DFT results

- hexagonal In3Pd3Mg2 (No. 193): DFT-r2SCAN interband ε2 (3 eV) 9.8, interband ε2 (5 eV) 4.9
- tetragonal EuSr2AsCl3 (No. 123): r²SCAN+rVV10 computed least direct gap 0.46 eV
- SrMgAu2Sn (I-4m2): DFT-r2SCAN volume 24 Å³/atom
- β-Sn (I41/amd), 119Sn Mössbauer spectrum: DFT-r2SCAN isomer shift against CaSnO3 or SnO2 (Sn) 2.49 mm/s, quadrupole splitting (Sn) -0.34 mm/s, field gradient Vzz (Sn) 4.06 ×10²¹ V/m², field gradient's asymmetry (Sn) 0.00
- LaMgPH2 (P4mm): DFT-r2SCAN electron mass (in the ab plane) 0.67 m_e, electron mass (along c) 0.52 m_e
- monoclinic ZrInAgSe3 (No. 11): r²SCAN+rVV10 hole mass (along c) 0.29 m_e, hole mass (along b) 0.48 m_e, hole mass (normal to the bc plane) 0.62 m_e
- SrCrN3 (Cmcm): DFT-r2SCAN mean Bader basin volume (Sr) 17.8 Å³, mean Bader basin volume (Cr) 9.1 Å³, mean Bader basin volume (N) 14.2 Å³
- cubic FeMnTaTi (No. 216): DFT-r2SCAN electrons per atom (filled shells, Fe 3d) 6.9, band centre from the Fermi level (filled shells, Fe 3d) -2.25 eV
- tetragonal SnLa2Se (No. 141): r²SCAN+rVV10 interband ε2 (3 eV) 8.4, interband ε2 (5 eV) 8.0
- tetragonal Rh4TaHf5 (No. 123): DFT-r2SCAN computed band gap with spin-orbit coupling 0.00 eV
- tetragonal Ga3Ni12Mg (No. 123): DFT-r2SCAN field gradient Vzz (Mg) 0.15 ×10²¹ V/m², field gradient's asymmetry (Mg) 0.00, quadrupole coupling size (Mg) 0.715 MHz, highest NQR line (Mg) 0.214 MHz
- monoclinic Co3Nb2B2 (No. 12): DFT-r2SCAN mean Bader basin volume (Nb) 12.4 Å³, mean Bader basin volume (Co) 11.1 Å³, mean Bader basin volume (B) 9.1 Å³
- hexagonal In2RhMg6 (No. 189): DFT-r2SCAN unscreened plasma energy of free electrons 5.08 eV, least unscreened plasma energy over polarisations 4.90 eV, lowest plasmon 11.66 eV, plasmonic quality −ε1/ε2 at 633 nm 0.76, sunlight absorbed by an opaque piece 27 %, daylight through a 10 nm film 18 %
- trigonal Ga2Pt2YBa (No. 164): DFT-r2SCAN mean Bader basin volume (Ba) 28.0 Å³, mean Bader basin volume (Y) 14.3 Å³, mean Bader basin volume (Pt) 29.6 Å³, mean Bader basin volume (Ga) 19.0 Å³
- orthorhombic Zn5AuCa (No. 62): DFT-r2SCAN formation energy -0.3 eV/atom
- tetragonal In5Zr2 (No. 127): DFT-r2SCAN permittivity at 633 nm (ε1) 1.2, permittivity at 633 nm (ε2) 21